Computed values

MoF3 in Pm-3m by r2SCAN+U (remark: has imaginary modes) -> wavenumber of the most imaginary phonon mode -58 cm⁻¹, ω$_{max}$ 671 cm⁻¹, highest long-wavelength LO phonon frequency ω$_{LO}$ 656 cm⁻¹
Mg2HfTiN4 in P2/m by r2SCAN meta-GGA (remark: has imaginary modes) -> wavenumber of the most imaginary phonon mode -181 cm⁻¹, ω$_{max}$ 719 cm⁻¹
Ag$_2$PdCl$_4$ in Cmce by r2SCAN meta-GGA (remark: has imaginary modes) -> wavenumber of the most imaginary phonon mode -17 cm⁻¹, ω$_{max}$ 325 cm⁻¹, highest long-wavelength LO phonon frequency ω$_{LO}$ 325 cm⁻¹
Sr$_6$La$_2$Al$_5$Ta$_3$O$_{24}$ in R$\bar{3}$m by r2SCAN meta-GGA (remark: has imaginary modes) -> wavenumber of the most imaginary phonon mode -83 cm⁻¹, ω$_{max}$ 879 cm⁻¹
Bi$_2$Co$_2$O$_7$ in Fd$\bar{3}$m by r2SCAN+U (remark: has imaginary modes) -> wavenumber of the most imaginary phonon mode -56 cm⁻¹
Bi2SnF8 in C2/m by r2SCAN meta-GGA (remark: has imaginary modes) -> wavenumber of the most imaginary phonon mode -114 cm⁻¹, ω$_{max}$ 459 cm⁻¹, highest long-wavelength LO phonon frequency ω$_{LO}$ 428 cm⁻¹
Sr2CrSnO6 in C2/m by r2SCAN+U (remark: has imaginary modes) -> wavenumber of the most imaginary phonon mode -25 cm⁻¹, ω$_{max}$ 793 cm⁻¹
K$_2$TcCl$_6$ in Fm$\bar{3}$m by r2SCAN+rVV10 (remark: has imaginary modes) -> wavenumber of the most imaginary phonon mode -24 cm⁻¹, ω$_{max}$ 368 cm⁻¹, highest long-wavelength LO phonon frequency ω$_{LO}$ 360 cm⁻¹